Computed values

Within N12, the orthorhombic GeSi₂(001) surface (Pmna) (11.0 Å film, hydrogen-capped) is found to have an ionization energy of 4.46 eV. The (110) face of tetragonal CaSn₂S₃ (calcium tin sulfide) (I4/mmm) (8.6 Å film) was studied in optB88-vdW, where its ionization energy equals 4.20 eV. Within r²SCAN+rVV10, a nanosheet of trigonal SnBr₂ (tin bromide) (P3̄m1) (2 layers) is found to have an ionization energy of 6.54 eV. Within BEEF-vdW, the (010) face of orthorhombic LiSrAs (lithium strontium arsenide) (Pnma) (11.2 Å film) is found to have an ionization energy of 3.32 eV. Within LDA+U, the (010) surface of K2VCl3F (Immm) (4.9 Å film) (remark: not the ground state) is found to have an ionization energy of 3.94 eV. A nanosheet of monoclinic Tl₂HfSe₃ (thallium hafnium selenide) (P2₁/m) (1 layer) was studied in rVV10, where its ionization energy equals 4.12 eV. Within LDA, a nanosheet of trigonal Li₂PtBr₆ (lithium platinum bromide) (P3̄1m) (2 layers) is found to have an ionization energy of 7.13 eV. Within vdW-DF, the (101) surface of CaCl2 (P42/mnm) (13.9 Å film) is found to have an ionization energy of 7.19 eV. the orthorhombic Cd₃STe₂(010) surface (Imm2) (13.3 Å film) was studied in HSE06, where its ionization energy equals 5.84 eV. the chalcopyrite BeGeAs₂(110) surface (15.3 Å film) was studied in HSE06, where its ionization energy equals 5.40 eV. The (100) face of monoclinic Ca₂BiF (calcium bismuth fluoride) (P2₁/c) (8.8 Å film) was studied in BEEF-vdW, where its ionization energy equals 3.31 eV. Fe substituting for Mn (Fe_Mn) in a sheet of MnS₂ (manganese sulfide) (8.33% Fe) was studied in HSEsol (remark: doubtful: the k-mesh, or the interpolation on it, may be too coarse), where its ionization energy equals 6.06 eV. A sheet of Ta2W2MoS10 (Cm) (1 layer) was studied in r²SCAN+SOC, where its ionization energy equals 5.93 eV. Within HSE06, the (100) face of tetragonal MgZn₂Te₃ (magnesium zinc telluride) (I4̄m2) (10.9 Å film) is found to have an ionization energy of 5.88 eV. Within HSE03, a nanosheet of monoclinic InSe₂ (indium selenide) (C2/m) (1 layer) is found to have an ionization energy of 5.97 eV. the β-SrHN(010) surface (9.7 Å film) was studied in SG4, where its ionization energy equals 2.62 eV.